Calculated properties

Formula; Symmetry; Case; Method; Remark; CBM depth below vacuum [eV]; experimental value
Hf2SnS4Se2; Cm; ultrathin sheet, 1-layer-thick film; sX-LDA; doubtful; 5.60; -
WSSe; Pm; ultrathin sheet, 1-layer-thick film; HISS; -; 3.71; -
SiSbSe3; -; sheet; mBEEF; -; 4.38; -
BiInS3(001) surface; Pnma; slab thickness = 19.5 Å; r2SCAN+SOC; -; 4.60; -
MgSeO4(100) surface; I-4; slab thickness = 8.1 Å; vdW-DF3-opt1; -; 5.02; -
Hg2Zn2STe3; Cm; (010) surface, 4.3 Å film; HSE12; -; 3.11; -
LiGeBiTe3(11-20) surface; P3m1; slab thickness = 6.4 Å; DFT-LDA; -; 4.39; -
SrCO3(010) surface; P21/m; slab thickness = 7.6 Å; HSE06 hybrid DFT; -; 1.60; -
Au2BrI; P42cm; ultrathin sheet, 2-layer slab; r2SCAN meta-GGA; doubtful; 2.97; -
SrH4N2(001) surface; I41/amd; slab thickness = 5.5 Å; optPBE-vdW; -; 2.17; -
BiSbTe3; -; ultrathin sheet; PBEsol+D3; -; 4.31; -
CdAlAsSe(11-20) surface; R3m; slab thickness = 8.2 Å; LAK; -; 3.61; -
SrHOCl(11-20) surface; P63mc; slab thickness = 8.2 Å; GGA-PBEsol; -; 1.62; -
rock-salt KBr(001) surface; Fm-3m; slab thickness = 13.1 Å; r2SCAN meta-GGA; -; 1.15; KBr (Fm-3m): electron affinity = 0.8 eV
YSc2N3(100) surface; Pmmn; slab thickness = 9.7 Å; optB88-vdW; -; 2.76; -
InAl3P3Sb(11-20) surface; R3m; slab thickness = 4.1 Å; GGA-PBEsol; -; 3.77; -